First-principles data

Formula & Symmetry & System & Functional & Remark & Result \\
\hline
Si$_{46}$N$_{32}$C$_{26}$H$_{28}$ model of a-SiCN:H at 21 at% H & - & reaction Si-H + H2O → Si-OH + H2 of one molecule with one Si-H bond, at one 1.49 Å bond picked as typical, with the attacked Si bonded to 1 H, 1 N and 2 C, and the leaving H to 1 Si, with the molecule beside it, before it reacts & r2SCAN+rVV10 & the glass is a bond-switching model; other bonds change too & distance from the attacked Si to the leaving H 1.56 Å; distance from the attacked Si to the molecule's O 3.59 Å; distance from the molecule's O to the transferred H 0.98 Å; distance from the leaving H to the transferred H 2.81 Å \\
bixbyite indium oxide & Ia$\bar{3}$ & point defect Pt$_\text{In}$, charge +1, on the In site with 6 O at 2.18 Å, atom: O with 1 Pt at 2.04 Å and 3 In at 2.20 to 2.26 Å, 2.0 Å from the defect & r2SCAN ΔSCF & such values missed their lab check & core-level O 1s binding-energy shift (relative to the perfect crystal) 0.76 eV; initial-state part of the O 1s shift (relative to the perfect crystal) 0.97 eV; final-state (screening) part of the O 1s shift (relative to the perfect crystal) -0.21 eV \\
free pair of neutral krypton and niobium atoms & - & lowest electronic state found, spin-unrestricted & scalar-relativistic r2SCAN & - & net number of unpaired spins (1.3 Å apart) 1; net number of unpaired spins (1.4 Å apart) 3; net number of unpaired spins (1.5 Å apart) 3; net number of unpaired spins (1.6 Å apart) 5; net number of unpaired spins (1.8 Å apart) 5; net number of unpaired spins (2 Å apart) 5 \\
perovskite-phase SrHfO$_3$ with Ba occupying 4 of the Sr sites in 8 formula units & - & one quasi-random cell, stress-free, space group Pmm2, pseudocubic axes a ≤ b ≤ c, single domain at 0 K and fixed strain & LDA & not checked against measurements & permittivity between fields of ±1 MV/cm (along a) 43.0; polarization induced by 1 MV/cm (along a) 3.72 μC/cm²; energy density stored at 1 MV/cm (along a) 1.85 J/cm³ \\